We ran GGA-PBEsol on Ni substituting for Au in A15 V3Au [Pm-3n] (1 in 8) and found that its energy of substitution is -0.27 eV.
When Cu at the Cd position in CdZn2Sb2P4 [P-42m, #111] (1 of 4 replaced) is calculated with DFT-LDA (remark: doubtful: it includes the strain energy of another functional's geometry), the energy of substitution is 0.57 eV.
When S at the P position in ordered AlP0.2As0.8 [R3m, #160] (1 of 4 replaced) is calculated with LAK (remark: doubtful: it includes the strain energy of another functional's geometry), the energy of substitution is 0.80 eV.
When O at the C position in Hf2CH [R-3m, #166] (1 of 7 replaced) is calculated with GGA-PBEsol, the energy of substitution is -2.95 eV.
We ran vdW-DF-cx on Ga at the Ge position in GeSiCSn [P63mc, #186] (1 of 8 replaced) (remark: doubtful: it includes the strain energy of another functional's geometry) and found that its energy of substitution is 0.24 eV.
When As substituting for Si (14-fold site) in ZrTiGe2Si2 [C2] (1 in 12) is calculated with PET-OMat-S (machine-learned potential), the energy of substitution is -0.30 eV.
When Sn substituting for Al (site 2 of 4) in Al8As7Sb [C2] (1 in 16) is calculated with GGA-PBEsol, the energy of substitution is 1.48 eV.
We ran GGA-PBEsol on In at the Si position in β-Si3N4 [P63/m, #176] (1 of 12 replaced) and found that its energy of substitution is 5.93 eV.
We ran PET-OMat-S (machine-learned potential) on Cd substituting for In in InGaS3 [R32] (1 in 6) and found that its energy of substitution is 0.84 eV.
When Li at the Hg position in ZnHg2Te3 [C2, #5] (1 of 8 replaced) is calculated with r²SCAN, the energy of substitution is -0.83 eV.
We ran PET-OMAD-S (machine-learned potential) on Al substituting for Si (next to 4 Ge) in SiGe [Pm] (1 in 16) and found that its energy of substitution is 0.28 eV.
When As substituting for Si (site 2 of 2) in Ge5Si [P3m1] (1 in 6) is calculated with DFT-LDA (remark: doubtful: it includes the strain energy of another functional's geometry), the energy of substitution is 0.46 eV.
When Cr at the Mo position in NbMoSe4 [P-6m2, #187] (1 of 4 replaced) is calculated with GGA-PBE (remark: doubtful: it includes the strain energy of another functional's geometry), the energy of substitution is 0.91 eV.
When N substituting for P (next to 3 Al and 1 P) in GaAlP2 [R3m] (1 in 14) is calculated with PBE+D3 (remark: doubtful: it includes the strain energy of another functional's geometry), the energy of substitution is 0.08 eV.
When B at the Si position (site 3 of 3) in ordered Ge0.7Si0.3 [Cm, #8] (1 of 9 replaced) is calculated with vdW-DF2 (remark: doubtful: it includes the strain energy of another functional's geometry), the energy of substitution is 0.88 eV.
We ran r²SCAN on Sn substituting for Al in CoAgAl2 [P4/mmm] (1 in 16) and found that its energy of substitution is 1.50 eV.
When Ga at the Co position in Al4AgCo [R-3m, #166] (1 of 4 replaced) is calculated with GGA-PBE (remark: doubtful), the energy of substitution is 0.82 eV.
When Zn at the Au position in C15 Au2Na (1 of 16 replaced) is calculated with GGA-PBE, the energy of substitution is -0.10 eV.
We ran PET-MAD-S 1.6 (machine-learned potential) on In substituting for Mo in TiMoN2 [P63/mmc] (1 in 8) and found that its energy of substitution is 3.61 eV.
When Br substituting for S (site 4 of 4) in Sn2S2SeTe [P1] (1 in 8) is calculated with MACE-MPA-0 (machine-learned potential) (remark: doubtful: it includes the strain energy of another functional's geometry), the energy of substitution is -0.48 eV.
When Ta at the W position in MoW2Si6 [C222, #21] (1 of 8 replaced) is calculated with WC (remark: doubtful: it includes the strain energy of another functional's geometry), the energy of substitution is -0.64 eV.
When Rb at the Cs position in beta-CsCl (1 of 16 replaced) is calculated with r²SCAN, the energy of substitution is 0.09 eV.
When Ba at the K position in MgKP [P4/nmm, #129] (1 of 8 replaced) is calculated with DFT-LDA (remark: doubtful: it includes the strain energy of another functional's geometry), the energy of substitution is 0.19 eV.
When Bi at the Ta position (next to 6 C) in MoTaCN [P3m1, #156] (1 of 8 replaced) is calculated with r²SCAN, the energy of substitution is 7.23 eV.
We ran PBEsol+D3 on C at the N position (site 4 of 8) in ordered Si0.5Ge2.5N4 [Pm, #6] (1 of 16 replaced) (remark: doubtful: it includes the strain energy of another functional's geometry) and found that its energy of substitution is 3.17 eV.
We ran MACE-MPA-0 (machine-learned potential) on Pb at the In position in cubic InN (1 of 16 replaced) and found that its energy of substitution is 1.55 eV.
We ran WC on Al substituting for Cd in CdZn2S3 [P3m1] (1 in 4) and found that its energy of substitution is 0.17 eV.
We ran GGA-PBEsol on P at the C position (4-fold site) in Al3InC3 [P-6m2, #187] (1 of 12 replaced) and found that its energy of substitution is -1.67 eV.
When a substitutional O impurity (site 1 of 2) in graphite (C) [P63/mmc, #194] (+3% (0001) epitaxial strain, dopant fraction 1/48) is calculated with r2SCAN+rVV10 (remark: doubtful: the cell's symmetry or starting geometry may have kept it from a lower structure), the energy of substitution is 2.99 eV.
When Zn at the Cu position in Cu2O [Pn-3m, #224] (1 of 16 replaced) is calculated with r²SCAN, the energy of substitution is 0.38 eV.
When Bi at the Sb position in pyrite-type AuSb2 (1 of 16 replaced) is calculated with r²SCAN, the energy of substitution is 0.11 eV.
When Nb substituting for Mo in β-MoSi2 [P6222] (1 in 9) is calculated with PET-MAD-S 1.6 (machine-learned potential), the energy of substitution is -0.11 eV.